Calculations on the elementary step *SiF → *F + *Si on Mo(111) with r²SCAN+rVV10//rev-vdW-DF2 (remark: the same calculation in rev-vdW-DF2 missed its lab check) yield an activation barrier from the adsorbed reactant of 0.16 eV.
Calculations on the F-transfer step from adsorbed CF2C(O)CHC(CF3)O to the Ru(0001) surface, CF2C(O)CHC(CF3)O* → CF3C(O)CHC(CF)O* + F* with optB88-vdW//rev-vdW-DF2 (remark: the same calculation in rev-vdW-DF2 missed its lab check) yield an activation barrier from the adsorbed reactant of 0.41 eV.
With rev-vdW-DF2, we obtain for the H-transfer step from adsorbed CH2CHC to the Rh(211) surface, CH2CHC* → CHCHC* + H* (remark: this method missed its lab check) an activation barrier from the adsorbed reactant of 0.32 eV.
With r²SCAN+rVV10//rev-vdW-DF2, we obtain for TiI3* dissociation to TiI2* and I* on C54-phase TiSi2(131) with mixed Si/Ti termination (indexed with a < b < c) (remark: the same calculation in rev-vdW-DF2 missed its lab check) an activation barrier from the adsorbed reactant of 0.15 eV.